Computed values

Task: estimate the hybrid DFT (HSE06) result for Mo on B's site in cubic BAs (F-43m) (charge -1) (remark: from a small supercell, whose images affect the defect strongly).
Answer: Mo self-force constant (same in all directions) 27.1 eV/Å²

Task: estimate the DFT (r2SCAN) result for Mo on Ga's site in zinc-blende GaAs (F-43m) (charge +1, 2 unpaired electrons).
Answer: Mo self-force constant (same in all directions) 14.7 eV/Å²

Task: estimate the DFT (r2SCAN) result for Mo on C's site in 4H-SiC (P63mc) (4H polytype, hexagonal (h) C site, neutral, Mo relaxed off the site, like an interstitial beside a vacancy).
Answer: on-site force constant of Mo along the softest direction 20.4 eV/Å², intermediate principal value of the onsite force-constant tensor Φii of the molybdenum atom 32.0 eV/Å² and largest eigenvalue of the on-site force-constant matrix of Mo 41.1 eV/Å²

Task: estimate the DFT (r2SCAN) result for Mo on B's site in zinc-blende BP (F-43m) (charge +1, 2 unpaired electrons).
Answer: Mo self-force constant (same in all directions) 22.6 eV/Å²

Q: What does DFT (PBEsol) give for Mo_Ge in diamond-cubic Ge (neutral, 2 unpaired electrons) (remark: from a small supercell, whose images affect the defect strongly; the host's gap nearly or wholly closes in this functional)?
A: The Mo self-force constant (same in all directions) is 13.6 eV/Å².